Crystal & Symmetry & System & Method & Remark & Result \\
\hline
clean Ru(0001) & - & reaction [C6H17N2Si]* + Ru(cymene)(chd) → [C6H17N2Si]Ru(cymene)* + chd (Ru(cymene)(chd) = (1,3-cyclohexadiene)(p-cymene)ruthenium) at a full inhibitor layer of bis(dimethylamino)dimethylsilane (bound by SiMe2(NMe2)2 → SiC6H17N2* + ½ H2; 1.9 per nm²), 1.57 nm² periodic slab, gas held at 10 Pa & transition-state theory on r2SCAN+rVV10 & not checked against measurements; no saddle was found; the products lie above the transition state; with estimated vibrations & lg(r_net / s⁻¹) per site, competing pathways excluded, T = 150 °C -31.9; lg(r_net / s⁻¹) per site, competing pathways excluded, T = 250 °C -25.8; lg(r_net / s⁻¹) per site, competing pathways excluded, T = 350 °C -21.7 \\
β-Ga2O3 (C2/m) with B on 8.33% of the Ga sites (3.2×10²¹ cm⁻³) & - & periodic array of neutral dopants, site beside 4 O, at the undoped r2SCAN lattice, no spin-orbit coupling & HSE06 on r2SCAN geometries & not checked against measurements & shift caused by doping in the lowest of the levels split from the top of the valence band -0.080 eV; VBM spectral weight (lowest split component) 9 %; Ev(doped) − Ev(undoped) for the second-lowest sublevel of the split edge -0.024 eV; Bloch spectral weight of the second level of the split VBM in order of increasing energy 76 % \\
Cl on O's site in amorphous In-Zn oxide (In:Zn = 2:1) & - & at an O site originally bonded to In at 2.07 Å, In at 2.15 Å, In at 2.23 Å, In at 2.52 Å & HSE06 (relaxed in HSE06) & a learned potential made the glass; not checked against measurements; one site in one model; includes a lasting rearrangement of the glass & energy change on filling the oxygen vacancy from ½Cl2 (charge 0 before and +1 after, Fermi level at the conduction band edge, negative if favourable) -1.74 eV; energy change on filling the oxygen vacancy from ½Cl2 (charge +2 before and +1 after, Fermi level at the conduction band edge, negative if favourable) -2.03 eV \\
elementary step CH2OH* → HCHO* + H* at the N/Ti-terminated (100) surface of TiN & - & - & optB88-vdW//rev-vdW-DF2 & not checked against measurements & energy change of the surface reaction, each species adsorbed on its own -0.01 eV \\
amorphous In-Ga oxide (In:Ga = 3:1) & - & O atom (bonded to 2 In and 1 Ga; to 3 In and 1 Ga without the defect; 2.74 Å from the defect) at an O vacancy holding one H (charge +1; as H on metal; the missing O was bonded to 3 In and 1 Ga; nearest metals Ga at 1.7 Å, In at 2.2 Å, In at 2.5 Å, Ga at 3.3 Å and In at 3.4 Å) & HSE06 on r2SCAN geometries & such values missed their lab check; a learned potential made the glass & ¹⁷O NMR quadrupolar coupling parameter C_Q 4.57 MHz \\
the aqueous cleavage of the Zr-O bond of Zr(OH)3-OZr(OH)3 (a cluster model of ZrO2) by F⁻ & - & 3 further explicit waters, etchant at 1 mol/L, a path on which the metal first binds the new group & r2SCAN-D4/SMD//B3LYP-D4 & this method missed its lab check; includes the metal's uptake of water; the metal may hold too few waters; forms with a further bridge, which can be much lower, were left out & free energy of the pre-reaction complex with respect to the isolated reactants at 25 °C -35.0 kJ/mol; Gibbs free energy change at 25 °C from the separated reactants to transition state 1 (Zr-F bond-forming step) -3.9 kJ/mol; free energy at 25 °C of the intermediate with the bond unbroken and a new non-aqua ligand on the metal centre, relative to the isolated reactants -76.9 kJ/mol; free energy of the second transition state (Zr–O bond breaking) relative to the isolated reactants at 25 °C -31.8 kJ/mol; ΔGPC relative to isolated reactants (T = 25 °C) -57.2 kJ/mol \\
clean NiSi(010) surface (indexed in Pnma with b as the shortest axis) & - & surface Si atom (bonded to 4 Ni and Si, and to Si of the adsorbate; 0.1 Å above the adsorbate-free surface's top heavy atom) beside intact adsorbed SiHCl3, surface coverage 0.89 nm⁻² & PBEsol ΔSCF on r2SCAN+rVV10 geometries & its lab check passed, but had no case like this; the thin slab distorts; the surface is metastable, as it has a lower form; at best metastable, as a reacted form is lower & EB(Si 2p3/2) (EF = 0, calibrated to one experimental line) 99.41 eV; ΔBE(Si 2p3/2) vs. the substrate peak -0.35 eV \\
anatase TiO2 with 3 Te for Ti in 8 formula units & - & one quasi-random cell, stress-free & LDA & the same calculation in r2SCAN+rVV10 missed its lab check; the anatase cell is partly reconstructed; these methods wrongly put other TiO2 phases below rutile & energy difference ΔE relative to the rutile structure -17.1 meV per formula unit \\
O-vacancy defect near the interface of an amorphous Al2O3 film on amorphous InGaZnO4 & - & 5.1 Å into the amorphous Al2O3 from interface 1, total charge +1, reaction: H in the O vacancy → the vacancy + H on a nearby anion & HSE06 + transition-state theory with a kT/h prefactor & one path at one site in one model; not checked against measurements & log₁₀ of the forward reaction rate (s⁻¹) including zero-point energy at 125 °C -15.9; log₁₀ of the forward reaction rate (s⁻¹) including zero-point energy at 400 °C -3.9; log10(k_reverse [s⁻¹]) at 125 °C, incl. ZPE 6.1; log10(k_reverse [s⁻¹]) at 400 °C, incl. ZPE 9.1 \\
the gas-phase dissociation GeH(GeH3) → GeH + GeH3 & - & - & ωB97M-V//ωB97X-D3(BJ) & not checked against measurements & D_0 2.27 eV \\
Li2CuAs & P63/mmc & r2SCAN structure & HSE06 & - & G/A (ballistic) across (0001) 0.0335 ×10¹⁵ S/m²; G/A (ballistic) across (10-10) 0.0740 ×10¹⁵ S/m²; G/A (ballistic) across (11-20) 0.0733 ×10¹⁵ S/m²; G/A (ballistic) across (10-11) 0.0697 ×10¹⁵ S/m² \\
a free-standing (001) film of 6 cation layers cut from polar orthorhombic (Pca21) HfO2 & - & polar axis c, 1×2 cell, with 2 × (OH⁻ added on the positive face and H⁺ added on the negative face), doped with 2 Nd for Hf and 1 O vacancy per 52 Å² cell, dopants in the outermost cation layer at the polarization's positive face & r2SCAN+rVV10 & this method missed its lab check; the doped film is only metastable with the dopants in the middle & segregation energy from the film's middle (negative if favorable) -0.713 eV per Nd \\
gas-phase dissociation GaMe2(iBu)⁻ → GaMe2 + iBu⁻ & - & - & ωB97M-V//ωB97X-D3(BJ) & not checked against measurements; the ion is at best metastable & ΔE_diss(0 K) 2.90 eV \\
the first intermediate in the aqueous cleavage of the Si-N bond of Si(NH2)3-NHSi(CH3)3 (a cluster model of SiCN) by water & - & 3 further explicit waters, in pure water, associative path; at this point: adduct & B3LYP-D4/C-PCM & - & Si–N(leaving group) distance 1.741 Å; Si–O bond distance (new bond) 1.748 Å; angle between the newly bound group and the leaving group at the reaction center 97 deg \\
a-Si3N4 with 4.3 NH2/nm² and 4.3 NH/nm² & - & reaction NH2* + MeSO3H → O3SMe* + NH3 (MeSO3H = methanesulfonic acid), slab cell with a surface area of 1.16 nm² & optB88-vdW//r2SCAN+rVV10 & not checked against measurements; its edge-sharing tetrahedra may be unusually reactive; one patch of a glass that a learned potential made; the slab has a lower form & energy of the adsorbed products relative to the separated reactants -1.44 eV; overall reaction energy, separated reactants to separated products -1.06 eV; by-product desorption energy 0.38 eV \\
gaseous B(SH)3 & - & name: tris(sulfanyl)borane & r2SCAN-D4//ωB97X-D3(BJ) & not checked against measurements; the ion is at best metastable & EA_adiab 0.06 eV; first VDE of the corresponding monoanion 1.08 eV \\